* Fr2I4Sn (space group I4/mmm, tetragonal), (100) facet, film 12.3 angstroms in thickness: HSE06 surface energy 0.04 J/m2
* CaO4Sr3 (space group Pm-3m, cubic), point defect F_O (next to 6 Sr), substituted fraction x = 1/16: N12 (remark: doubtful: it includes the strain energy of another functional's geometry) substitution energy 0.52 eV